First-principles data

When CaYPt₂ (No. 123) is calculated with DFT-r2SCAN, the computed band gap is 0.0 eV.
We ran r²SCAN+U+rVV10 on FrNiBr3 (P63/mmc) and found that its mean Bader basin volume (Fr) is 41.1 Å³, its mean Bader basin volume (Ni) is 11.0 Å³ and its mean Bader basin volume (Br) is 34.1 Å³.
When La2Ru3Si5 (Ibam) is calculated with DFT-r2SCAN, the field gradient Vzz (La) is 3.70 ×10²¹ V/m², the field gradient's asymmetry (La) is 0.87, the quadrupole coupling size (La) is 18.5 MHz and the highest NQR line (La) is 3.63 MHz.
When C6H4AgN3O3 (P21/c) is calculated with r²SCAN+SOC, the valence spin splitting is 0.00 meV, the valence spin splitting coefficient α is 0.00 eV Å, the conduction spin splitting is 0.00 meV and the conduction spin splitting coefficient α is 0.00 eV Å.
We ran r²SCAN+rVV10 on Pr₂Bi (No. 139) and found that its wavelength (dip in reflectance) is 660 nm and its reflectance (dip in reflectance) is 39 %.
When ScCo₂BC (No. 63) is calculated with DFT-r2SCAN, the electrons per atom (filled shells, Sc 3d) is 1.9, the electrons per atom (filled shells, Co 3d) is 7.8, the band centre from the Fermi level (filled shells, Co 3d) is -2.50 eV, the electrons per atom (filled shells, B 2p) is 2.7, the band centre from the Fermi level (filled shells, B 2p) is -3.77 eV and the electrons per atom (filled shells, C 2p) is 3.3.
We ran r²SCAN+rVV10 on BaPtBiAs (No. 63) and found that its states at Fermi level with spin-orbit coupling is 0.37 per eV per atom.
We ran DFT-HSE06 on Cs₂OsO₃ (No. 194) and found that its computed least direct gap is 3.20 eV.
When CsPdS (C2/m) is calculated with r²SCAN+rVV10, the wavelength (dip in reflectance) is 480 nm and the reflectance (dip in reflectance) is 13 %.
We ran DFT-r2SCAN on K₆PuO₆ (No. 148) and found that its shear modulus is 18.1 GPa, its Young's modulus is 44.2 GPa, its Poisson ratio is 0.22, its density is 3.92 g/cm³, its hydrostatic bulk modulus is 20.5 GPa and its universal anisotropy index is 3.8.
When Ca₆As₃O (No. 36) is calculated with r²SCAN+rVV10, the magnetic moment is 0.1 μB/atom.
We ran r²SCAN+rVV10 on C17H12N2 (P-1) and found that its energy above hull is 217 meV/atom, its cohesive energy is 5.38 eV/atom and its density is 1.34 g/cm³.